DFT results

* BaSr3Sn2O8 (Cm): rigid-ion Morse (force field) (remark: doubtful) shear modulus (Hill average) 54.14 GPa, Young's modulus (Hill average) 139.1 GPa, highest zone-centre vibration of the computed cell 853.3 cm⁻¹, energy of mixing from Sr2SnO4 and Ba2SnO4 in the Cmce structure 6.590 meV/atom, Poisson's ratio (Hill average) 0.284, longitudinal speed of sound in a polycrystal 5.514 km/s
* In7GaSe8 (R3m): PET-MAD-S 1.6+D3(BJ) (machine-learned potential) volume 28.6 Å³ per atom